InAg4Y3S8 (C2/m), cobalt at the silver position (site 1 of 3), 1 out of 8 by DFT (PBEsol) → a-axis length 13.81 Å, unit-cell parameter b 7.976 Å, unit-cell parameter c 8.699 Å, average bond length at the dopant site (2 nearest neighbors) 2.154 Å, relative change in volume per atom -0.624 %
Ba2GaSnAs (P21/m), (010) surface, 4.6 Å film by DFT (PBEsol) → surface energy σ 0.60 J/m^2
SnSSe (F-43m), (110) surface, 9.4 Å film by WC → EA 5.15 eV
Ta8Ge5 (R-3m), tin at the germanium position (12-fold site), 1 out of 10 by r2SCAN meta-GGA → mean density of states in a window of roughly ±0.4 eV centred on E_F 0.549 states/eV per atom
Al4PtNi (P4/mmm) by r2SCAN meta-GGA → computed bandgap energy 0.00 eV
Hf3S3Se2Te (P3m1), P substituting for Te, 1 in 4 by MACE-MPA-0 (machine-learned potential) (remark: doubtful: it includes the strain energy of another functional's geometry) → energy of substitution 0.77 eV
MnMgSi(100) surface (P4/nmm), 7.6 Å thick by PBEsol+DMFT → maximum dynamically screened moment of a d shell in the paramagnetic state 2.852 μ_B, largest instantaneous d-shell moment m_inst 3.133 μ_B
WTa4Se10, niobium at the tantalum position (site 4 of 4) in a sheet, 1 out of 8 by r2SCAN+SOC → WF 5.45 eV